{"compound": "a-Ta0.7P0.3O2.5 on an InGaSb2 substrate", "method": "r2SCAN with hybrid band edges", "remark": "a learned potential made the glass; this method failed its lab check", "conduction band offset (CBO, Ta0.7P0.3O2.5 relative to InGaSb2) [eV]": 1.949, "valence band offset (VBO, barrier for holes) [eV]": 4.01}
{"compound": "Si(001) with a Ta5Si3 overlayer, with Pt segregated at the interface", "method": "r2SCAN with HSE06 band edges", "remark": "this method failed its lab check", "n-type Schottky barrier [eV]": 0.60, "p-type Schottky barrier [eV]": 0.52}
{"compound": "Mo5Si3 on Si(111), with segregated Pt", "method": "r2SCAN with HSE06 band edges", "remark": "this method failed its lab check", "n-type Schottky barrier [eV]": 0.63, "p-type Schottky barrier [eV]": 0.49}
{"compound": "GaN(0001) with a HfGa2 overlayer", "method": "r2SCAN with HSE06 band edges", "remark": "this method failed its lab check", "n-type Schottky barrier [eV]": 0.27, "p-type Schottky barrier [eV]": 2.89}
{"compound": "Pt(001) on CaO(001) (rock salt structure)", "method": "r2SCAN+rVV10 with HSE06 band edges", "n-type Schottky barrier [eV]": 3.33}
{"compound": "TiAl(101) on MgF2(101) (rutile structure)", "method": "r2SCAN+rVV10 with HSE06 band edges", "n-type Schottky barrier [eV]": 2.75}
{"compound": "6H-SiC(0001) with a LaRh2 overlayer", "method": "r2SCAN with HSE06 band edges", "remark": "this method failed its lab check", "n-type Schottky barrier [eV]": 1.35, "p-type Schottky barrier [eV]": 1.56}
{"compound": "Hf5Si3 on AlN(0001)", "method": "r2SCAN with HSE06 band edges", "remark": "this method failed its lab check", "n-type Schottky barrier [eV]": 2.04, "p-type Schottky barrier [eV]": 3.56}
{"compound": "Cr2AlC(0001) (P63/mmc)/Ba4Sb2O(101) (I4/mmm) Schottky contact", "method": "r2SCAN+rVV10 with HSE06 band edges", "remark": "this method failed a lab check: a barrier's change between two metals on one substrate", "n-type Schottky barrier [eV]": -0.01, "p-type Schottky barrier [eV]": 0.96}
{"compound": "graphite/monolayer Sb2Te3", "method": "r2SCAN+rVV10 with HSE06 band edges", "remark": "this method failed a lab check: a barrier's change between two contacts, against spectra", "n-type Schottky barrier [eV]": 0.202, "p-type Schottky barrier [eV]": 0.532}
{"compound": "Pd5B2(11-1) (C2/c)/BaTiO3(100) (P4mm) Schottky contact", "method": "r2SCAN+rVV10 with HSE06 band edges", "remark": "this method failed a lab check: a barrier's change between two metals on one substrate", "n-type Schottky barrier [eV]": 0.39, "p-type Schottky barrier [eV]": 2.90}
{"compound": "Cu(001) on SiO2(0001) (quartz structure)", "method": "r2SCAN+rVV10 with HSE06 band edges", "n-type Schottky barrier [eV]": 2.25, "expt.": "Cu on SiO2 (amorphous): Schottky barrier for electrons 3.85 eV (film, thermal oxide on (100) Si, internal photoemission)"}
{"compound": "Si→Sb substitution at the NiSi2/Si(111) interface (type A)", "system": "1.95×10¹⁴ per cm²", "method": "HSE06 hybrid DFT", "remark": "a nearly equal site gives another shift; a lone dopant may differ; an idealized interface; the same calculation in r2SCAN failed its lab check", "n-type Schottky barrier height [eV]": 0.40, "valence-band Schottky barrier [eV]": 0.75}
{"compound": "Ru(0001) on Ta2O5(110) (B-type pentoxide structure)", "method": "r2SCAN+rVV10 with HSE06 band edges", "n-type Schottky barrier [eV]": 1.88}
{"compound": "Fd-3m ZrW2(110) on R-3c LaAlO3(10-14)", "method": "r2SCAN+rVV10 with HSE06 band edges", "remark": "this method failed a lab check: a barrier's change between two metals on one substrate", "n-type Schottky barrier [eV]": 1.14, "p-type Schottky barrier [eV]": 4.11}
{"compound": "LuRh2(100) (Fd-3m)/Ta3N5(110) (Cmcm) Schottky contact", "method": "r2SCAN+rVV10 with HSE06 band edges", "remark": "this method failed a lab check: a barrier's change between two metals on one substrate", "n-type Schottky barrier [eV]": 0.21, "p-type Schottky barrier [eV]": 2.03}